DFT results

1. amorphous SiO$_{2}$ with 4.1×10¹⁴ OH/cm², reaction [C2H3O2]* + WCl5 → Cl* + [C2H3O2]WCl4 at a full inhibitor layer of acetic acid (bound by AcOH + OH* → C2H3O2* + H2O; 3.4 per nm²), surface cell area 1.45 nm², p = 10 Pa: transition-state theory on rev-vdW-DF2//r2SCAN+rVV10 (remark: not checked against measurements; an unconfirmed saddle; one patch of a glass that a learned potential made; the slab has a lower form; with estimated vibrations) Arrhenius E$_{a}$ of the reaction from the adsorbed state at 400 °C 1.76 eV, log10 of the surface reaction rate constant relative to the adsorbed state, k in s⁻¹, T = 400 °C 0.1, log10 of the reverse rate constant in s⁻¹ at 400 °C 1.2, log10 of the reactive sticking probability at 400 °C -9.7
2. amorphous Si$_{3}$N$_{4}$ with 4.3 NH$_{2}$ and 4.3 NH per 100 Å² of surface, reaction MoO2Br2 → MoO2Br2* (in which the surface's Si-N bond parts) at a full inhibitor layer of acetic acid (bound by AcOH + NH2* → C2H3O2* + NH3; 4.3 per nm²), surface cell area 1.16 nm², p = 10 Pa: transition-state theory on HSE06-D3(BJ)//r2SCAN+rVV10 (remark: not checked against measurements; its edge-sharing tetrahedra may be unusually reactive; one patch of a glass that a learned potential made; the slab has a lower form; with estimated vibrations) Arrhenius E$_{a}$ of the reaction from the adsorbed state at 400 °C 1.08 eV, log10 of the surface reaction rate constant relative to the adsorbed state, k in s⁻¹, T = 400 °C 4.4, log10 of the reverse rate constant in s⁻¹ at 400 °C 4.2, log10 of the gross forward rate per site in s⁻¹ at 400 °C, not corrected for the reverse reaction -0.6